crystal	case	functional	remark	ΔEB(Zn 2p3/2) relative to the substrate line [eV]
hydroxylated wurtzite ZnO(0001) surface with 5.6 OH per nm² in bridge sites	surface Zn atom (bonded to 4 O, and to O of the adsorbate; 1.1 Å below the adsorbate-free surface's top heavy atom) beside adsorbed atomic O, adsorbed at an areal density of 0.92/nm²	HSE06 ΔSCF on r2SCAN+rVV10 geometries	the slab has an unscreened polarization field; the slab's own field lowers the top's lines by roughly 0.2 eV against the substrate's; a bond of the surface opens	0.35